Computed values

[PBEsol on r2SCAN geometries] CH3-passivated Si(111) surface with every top Si atom bonded to one CH3, one impact of a neutral 25 eV Ar atom, incident along the normal, on a line that passes 1.03 Å from H 2.3 Å above the top and 1.30 Å from H 2.3 Å above the top, slab at 0 K (remark: not checked against measurements; a longer run might end differently; one trajectory, not a mean): lasting energy change of the relaxed slab holding the Ar and whatever left it, at rest, relative to the untouched slab and the free projectile = 5.88 eV
[HSE06 hybrid DFT] hydrogen interstitial (H_i) in the vicinity of the interface between HfO2/SiO2 and Si0.5Ge0.5(001) coherently strained to silicon, 1.3 Å deep in a-SiO2 from interface 1 (top (001) surface of Si0.5Ge0.5), bonded to 1 Si at q = +1, to 1 Si at q = -1 (remark: one site in one model; shallow levels aren't counted): charge state stable throughout the band gap of Si0.5Ge0.5 = -1 e
[RPBE at r2SCAN's lattice] 4H-carborundum (P6_3mc), substitutional Ga impurity at the Si site neighboring a C-on-Si antisite defect, 4H polytype, charge -1, Cs symmetry, local vibrational mode: the 3rd highest of 4, in a phonon gap (remark: its lab check passed, but had no case like this): harm. freq. = 687 cm^-1
[harmonic transition-state theory on r2SCAN+rVV10//rev-vdW-DF2] reaction MoCp2Cl2* → MoCpCl2* + (Cp)* on Mo(110) precovered with 11.4 H per nm², 1.75 nm² surface supercell (remark: the same calculation in rev-vdW-DF2 missed its lab check on clean surfaces' barriers; an adsorbed state may be short-lived; DFT didn't follow the whole path; may be too fast, as any rise to the separated fragments isn't counted): decadic logarithm of the forward rate coefficient in s⁻¹ at 200 °C = -2.0, decadic logarithm of the forward rate coefficient in s⁻¹ at 300 °C = 0.5, decadic logarithm of the forward rate coefficient in s⁻¹ at 400 °C = 2.3